At the SCAN level, hexagonal AuSn (space group P6<sub>3</sub>/mmc) (using the PtSn cell parameters) shows a density of states within about 0.2 eV of the Fermi level of 0.291 states/eV per atom and a mean Fermi velocity of 10.85 10⁵ m/s.
According to SevenNet-l3i5 (machine-learned potential), trigonal ordered AlAs<sub>0.5</sub>Sb<sub>0.5</sub> (space group P3m1) has a bulk modulus of 54 GPa.
At the PBEsol level, tetragonal RbMg<sub>2</sub>AsSe (space group I-4m2) (biaxial ε<sub>∥</sub> = -1.5%, (001) plane) (remark: without LO-TO splitting) shows a highest zone-center phonon of 322 cm⁻¹.
At the PBEsol level, TaGe2 (space group I4/mmm) (on the lattice of MoGe2) (remark: doubtful: differences from other cells or methods may come from unequal k-meshes, smearings or other settings; without LO-TO splitting) shows a highest zone-center phonon of 256 cm⁻¹.
According to PET-MAD-S 1.6 (machine-learned potential), B2 PdIn (at 5 gigapascals) has a volume of 16.9 Å³ per atom.
According to PET-OMAD-S+D3(BJ) (machine-learned potential), Cd6SSe5 (space group Cm) has a formation energy of -0.51 eV per atom.
According to PBE+D3(BJ), trigonal ordered InSe<sub>0.5</sub>S<sub>0.5</sub> (space group P-3m1) (biaxial ε<sub>∥</sub> = -3%, (0001) plane) has a lattice constant a of 3.838 Å, a lattice constant c of 16.77 Å, a density of 5.289 g/cm³, a mean distance to the nearest neighbour of 2.572 Å, a shortest distance from Se to its first shell of neighbours of 2.620 Å and a longest distance from Se to its first shell of neighbours of 2.620 Å.
According to PBE, SrMn2As2 (space group P-3m1) (+1.6% biaxial strain in the (0001) plane) has a strain normal to the (0001) plane of -0.829 %.
At the GW (G0W0@LDA) level, cubic LiMgF<sub>3</sub> (space group Pm-3m) shows a calculated band gap of 7.29 eV.
At the MACE-MPA-0 (machine-learned potential) level, wurtzite aluminum nitride (space group P6<sub>3</sub>mc) (biaxial ε<sub>∥</sub> = -1.5%, (0001) plane) shows an energy relative to the unstrained cell of 6.749 meV/atom and a mean in-plane stress, positive in tension of -6.980 GPa.
According to PET-OMat-S (machine-learned potential), cubic ZnIr (space group Pm-3m) has a formation energy of -0.12 eV per atom.
According to PBEsol, rhombohedral Zn<sub>3</sub>InAlO<sub>6</sub> (space group R3m) (uniaxial strain ε = -3.6% along [1-100]) has a lattice constant c of 41.67 Å, a density of 5.768 g/cm³, a mean distance to the nearest neighbour of 1.946 Å, a shortest distance from O to its first shell of neighbours of 1.850 Å, a longest distance from O to its first shell of neighbours of 2.186 Å and a mean transverse strain of 1.250 %.
According to PBEsol, rhombohedral Mg<sub>2</sub>AlGa<sub>3</sub>O<sub>8</sub> (space group R-3m) has a hole mass (harmonic mean over directions) of 1.398 m_e.
According to PBE, orthorhombic TiIr<sub>2</sub>NbO<sub>8</sub> (space group Cmmm) (using the TiV<sub>2</sub>NbO<sub>8</sub> cell parameters) has a density of states within about 0.4 eV of the Fermi level of 0.408 states/eV per atom.
According to LDA, L12 NbIr<sub>3</sub> (at 7.5 gigapascals) has a bulk modulus of 398 GPa.
At the PBE level, tetragonal Fe<sub>3</sub>CoPtNi (space group P4mm) shows a density of states within about 0.2 eV of the Fermi level of 0.933 states/eV per atom, a spin polarisation near the Fermi level of -66.42 % and a largest spin moment on one atom of 2.861 μB.